W2SnS3Se3 (space group Cm), (001) in-plane biaxial strain of -0.8% by rVV10 -> E_strained − E_unstrained 0.993 meV per atom, average of the two in-plane principal stresses (tension taken as positive) -0.924 GPa
HgAl2Se2 (space group R-3m) by r²SCAN -> hole effective mass mh* harmonically averaged over directions 0.633 m0